DFT results

rev-vdW-DF2 gives the reaction 2 Co(Me-amd)2(g) + 11 AlH3(N(CH3)3)(g) → Co2Al9(s) + 2 AlH2(Me-amd)(g) + 11 N(CH3)3(g) + 2 CH3CN(g) + 2 HCN(g) + 31/2 H2(g) + 2 CH4(g) (Me-amd: N,N'-dimethylacetamidinate) (remark: this method missed its lab check, putting depositions too far uphill) an electronic energy of reaction of -3.31 eV, a ΔG_rxn (200 °C, each gas at 1 bar) of -17.38 eV, a ΔG_rxn (300 °C, each gas at 1 bar) of -20.02 eV and a ΔG_rxn (400 °C, each gas at 1 bar) of -22.68 eV. HSE gives the point defect Ta_Y in YAG (Y3Al5O12) (space group Ia-3d, cubic) a shortest Ta–O bond length, q = -1 of 2.22 Å and an off-centre displacement of the Ta atom at charge -1 of 0.24 Å. harmonic transition-state theory on r²SCAN+rVV10//rev-vdW-DF2 predicts that the conversion of adsorbed CH2CHCH2 and adsorbed oxygen into adsorbed CH2CHCH and adsorbed OH on Ni(111) (remark: the same calculation in rev-vdW-DF2 missed its lab check on barriers) has a log10 of the forward rate coefficient in s⁻¹ per surface site at 200 °C, for unit coverages of the reactants of 2.0, a log10 of the forward rate coefficient in s⁻¹ per surface site at 300 °C, for unit coverages of the reactants of 3.9, a log10 of the forward rate coefficient in s⁻¹ per surface site at 400 °C, for unit coverages of the reactants of 5.3 and a log10 of the reverse rate coefficient in s⁻¹ per surface site at 300 °C, for unit coverages of the reacting species of 4.2. ωB97M-V//ωB97X-D3(BJ) gives gaseous GeCl2(PH3) (name: dichloro(phosphine)germanium) a ΔE for cation relaxation from the neutral equilibrium structure of -0.62 eV.